DFT results

At the r2SCAN+rVV10 level, BaSrPtZn (0001) (space group R3m, #160) (top layer Ba, then PtZn) shows a WF of 2.62 eV.

According to r2SCAN, the (001) surface of Nb7P4 (space group C2/m) (ending in Nb over NbP) has a WF of 3.49 eV.

According to r2SCAN, Ti₃CuO (010) (space group Cmcm, #63) (top layer Ti, then 2 O) has a WF of 2.82 eV.

According to r2SCAN, SrMg₉Al₂ (101) (space group I4₁/amd, #141) (top layer a half layer of Al, then 2 Mg) has a WF of 3.54 eV.

According to r2SCAN, the (111) surface of Ti6Rh7Al16 (space group Fm-3m) (ending in 3 Al over Al) has a WF of 4.44 eV.

At the r2SCAN level, Sc₁₀Ge₆C (0001) (space group P-31m, #162) (top layer 2 Sc, then 3 Ge) shows a WF of 2.28 eV.

According to r2SCAN, GdRu₂Ge₂ (103) (space group I4/mmm, #139) (top layer Ru, then Ge) has a WF of 4.20 eV.

At the r2SCAN level, Y₃Pd (100) (space group Pnma, #62) (top layer Y, then Pd) shows a WF of 3.28 eV.

According to r2SCAN, Li₂AgGe (10-11) (space group R-3m, #166) (top layer a half layer of Li, then Li, Ag and Ge) has a WF of 3.49 eV.

At the r2SCAN level, the (0001) surface of CaNiAs (space group P-6m2) (ending in NiAs over Ca) shows a WF of 5.28 eV.

At the r2SCAN level, BaMg₄Sn₂ (110) (space group P4₂/mnm, #136) (top layer Ba₂Sn₂, then 2 Mg) shows a WF of 2.71 eV.

At the r2SCAN level, Mn₂Al₉ (010) (space group P2₁/c, #14) (top layer a half layer of Al, then Al, MnAl, Al, Al, Al, MnAl, Al, 2 Al and Al) shows a WF of 4.47 eV.

According to r2SCAN, Y₄PdAu₃ (001) (space group Pmm2, #25) (top layer Y, then Au and Pd) has a WF of 3.11 eV.

According to r2SCAN, ScOsGe (10-10) (space group P-62m, #189) (top layer Sc, then Ge) has a WF of 4.08 eV.

At the r2SCAN level, Co₇Ni (100) (space group Fm-3m, #225) (top layer Co₃Ni, then 4 Co) shows a WF of 4.56 eV.

At the r2SCAN level, the (001) surface of V7Al45 (space group C2/m) (ending in 2 Al over 3 Al) shows a WF of 4.25 eV.

At the r2SCAN level, the (101) surface of CaZn2 (space group Imma) (ending in Ca over 2 Zn) shows a WF of 2.52 eV.

At the r2SCAN level, a (011)-oriented surface of W₃O₇(PO₄) (space group P2₁2₁2₁, #19) (top layer WO (out of WO₂), then O (out of WO₂) and OP) shows a WF of 6.33 eV.

According to r2SCAN, Zr₂CO (0001) (space group R3m, #160) (top layer O, then Zr) has a WF of 5.52 eV.

According to r2SCAN, NaCl-type HoSe (111) (top layer Ho, then Se) has a WF of 3.82 eV.

According to r2SCAN+rVV10, the (10-1) surface of La4GeSb2Se (space group P2/m) (ending in La2GeSb over La) has a WF of 3.74 eV.

When Na (Im-3m) is measured, the work function is 2.75 eV (very pure sample). At the r2SCAN level, bcc Na (211) (top layer a half layer of Na, then Na) shows a WF of 2.74 eV.

At the r2SCAN level, YNiC₂ (111) (space group Amm2, #38) (top layer Ni, then Y) shows a WF of 3.19 eV.

According to r2SCAN, CeNiGa₂ (131) (space group Cmmm, #65) (top layer Ni, then Ga) has a WF of 3.52 eV.

At the r2SCAN level, NdIrIn₂ (010) (space group Cmcm, #63) (top layer Nd, then 2 In) shows a WF of 3.15 eV.

According to r2SCAN, Sc₂WMn₃ (110) (space group C2/m, #12) (top layer a half layer of Mn, then Sc) has a WF of 3.11 eV.

According to r2SCAN+rVV10, ordered SnTe₀.₅Se₀.₅ (0001) (space group R3m, #160) (top layer Se, then Sn) has a WF of 5.71 eV.

According to r2SCAN+rVV10, the (001) surface of GeAsTe3 (space group P21/m) (ending in half a plane of As over Te) has a WF of 4.95 eV.

According to r2SCAN, Y₂Ni₃RhGa₄ (001) (space group P-4m2, #115) (top layer Ni, then 2 Ga) has a WF of 4.20 eV.

According to r2SCAN, the (100) surface of BaPt2Sn2 (space group P21/m) (ending in Sn over Pt) has a WF of 3.72 eV.

At the r2SCAN level, Ba₂NiIrIn₄ (010) (space group Amm2, #38) (top layer Ba₂NiIrIn₄, then Ba₂NiIrIn₄) shows a WF of 3.52 eV.

At the r2SCAN level, ScPtZn (001) (space group Cmcm, #63) (top layer Zn, then ScPt) shows a WF of 4.09 eV.